Computed values

- alpha-calcium fluoride, Ba(Ca), dopant: Ba, 6.25%: LDA theoretical maximum gap around the Fermi energy 6.787 eV, theoretical ε(lowest unoccupied) − ε(highest occupied) 6.787 eV; vs expt.: undoped CaF2 (Fm-3m): band gap = 11.6 eV
- AgCuIn2Te4 (space group I-42m), (100) surface, 6.3 Å film: r²SCAN ionization potential (IP) 5.2 eV
- Y2ScN3 (space group P-3m1), (11-20) surface, 10.0 Å film: r2SCAN+SOC theoretical energy gap 1.0 eV
- Sr₃As₂ (strontium arsenide) (space group Immm, #71), (010) surface, 11.9 Å thick: HSE theoretical min. direct gap 0.786 eV
- Pt₈CuAg (space group P4/m, #83): v2-sregTM DOS within ~0.4 eV of EF 1.099 states/eV per atom
- In₆P₂As₃Sb(110) (space group P2/m, #10), 3.4 Å thick: rMS-RPBEl EA 4.4 eV
- CuInO3 (space group R3m), (11-20) surface, 5.1 Å film: PBEsol+DMFT theoretical energy gap 0.5 eV
- Ti2CN (space group P3m1), Mn substituting for Ti (site 6 of 6), 1 in 24: r²SCAN DOS within ~0.4 eV of EF 0.278 states/eV per atom, spin polarisation near the Fermi level 5.28 %, net μ_spin per cell 4.649 Bohr magnetons, maximum local spin moment 3.974 Bohr magnetons
- MoGeO2 (space group R-3m): PET-MAD-S 1.6 (machine-learned potential) elastic stiffness constant C44 68.66 GPa, polycrystalline Poisson's ratio ν (Hill average) 0.296, speed of sound (longitudinal, polycrystalline) 5.436 km s⁻¹, isotropic aggregate VS 2.924 km s⁻¹, elastic Debye temperature θD 427.9 K
- filled skutterudite SrPt₄Ge₁₂, Si(Ge), dopant: Si, 8.33%: r²SCAN DOS within ~0.4 eV of EF 0.455 states/eV per atom
- TaMo3Ge7Si (space group Pm), neutral Ge vacancy (next to 5 Ge and 5 Mo), 24-atom cell: r²SCAN average outward breathing displacement of the defect's nearest neighbours 0.000 Å, maximum change in position of a host atom 0.091 Å
- ThNI (thorium nitride iodide), Br(I) in a sheet, dopant: Br, 12.5%: r2SCAN+rVV10 ionization potential (IP) 6.2 eV
- TiSn3SSe7 (space group P3m1), Sc substituting for Ti, 1 in 4: HSE (remark: doubtful) net μ_spin per cell 0.000 Bohr magnetons, maximum local spin moment 0.000 Bohr magnetons
- Sn₄SiGe₅ (space group Cm, #8), Bi(Sn) (site 2 of 4), 1 out of 12: optB88-vdW (remark: doubtful: it includes the strain energy of another functional's geometry) energy of substitution 0.7 eV
- LaRhNiAl₂ (space group Cmme, #67): GGA-PBEsol DOS within ~0.4 eV of EF 0.654 states/eV per atom
- wurtzite-derived Mg₂PN₃, Ti(Mg), 1 out of 12: GGA-PBEsol energy of substitution 1.6 eV
- vacancy-ordered double perovskite cesium hafnium bromide(111), 6.2 Å thick: r2SCAN+rVV10+SOC EA 2.8 eV
- Mg₁₄YSn (space group Amm2, #38), Cd(Mg) (site 4 of 7), 1 out of 42: GGA-PBEsol DOS within ~0.4 eV of EF 0.470 states/eV per atom
- AgTlO₂(11-20) (space group R-3m, #166), 3.4 Å thick: r2SCAN+D4 EA 4.7 eV
- AuCoS₂(10-10) (space group R-3m, #166), 5.7 Å thick: r²SCAN (remark: doubtful: it includes the strain energy of another functional's geometry) specific surface energy 1.1 J m-2
- Rb₂Mn₃O₄ (space group P-1, #2), Zn(Mn) (site 2 of 2), 1 out of 12: r²SCAN (remark: not the ground state) energy of substitution 0.3 eV
- ScPtIn₂(001) (space group Cmcm, #63), 15.1 Å thick: GGA-PBEsol work function 4.0 eV
- Th₂Pd₂In (space group P4/mbm, #127), Mg(In), 1 out of 6: GGA-PBEsol energy of substitution 0.7 eV
- γ′-trinickel aluminide(311) (space group Pm-3m, #221), 6.4 Å thick: HSEsol theoretical energy gap 0.0 eV; vs expt.: bulk Ni3Al (Cu3Au type, Pm-3m): band gap = 0 eV (a metal, no gap)
- HfB (space group Cmcm), (001) surface, 9.6 Å film: r²SCAN DOS within ~0.2 eV of EF 0.634 states/eV per atom
- Zr₂TiMoC₄ (space group P-1, #2), Ge(C) (next to 2 Mo, 1 Ti and 3 Zr), 1 out of 16: HSE DOS within ~0.4 eV of EF 0.215 states/eV per atom
- Y₃Ag₂Al₇ (space group C2/m, #12), Zn(Al) (6-fold site), 1 out of 21: r2SCAN+rVV10 (remark: doubtful: it includes the strain energy of another functional's geometry) energy of substitution 0.2 eV
- Ir₅Pt(100) (space group Cmmm, #65), 7.7 Å thick: HSE theoretical energy gap 0.0 eV
- Ag2Al (space group P2/m), Hg substituting for Ag (next to 10 Ag and 2 Al), 1 in 16: HSE DOS within ~0.4 eV of EF 0.223 states/eV per atom
- Pd9Al2Bi (space group P4/mmm), Sn substituting for Bi, 1 in 4: r2SCAN+SOC (remark: doubtful: it includes the strain energy of another functional's geometry) energy of substitution -1.3 eV
- CaPdAuGa₂(100) (space group P4/nmm, #129), 8.4 Å thick: HSE work function 3.8 eV
- In2AlN3 (space group P-3m1), (11-20) surface, 9.4 Å film: r2SCAN+D3(BJ)-ATM specific surface energy 2.0 J m-2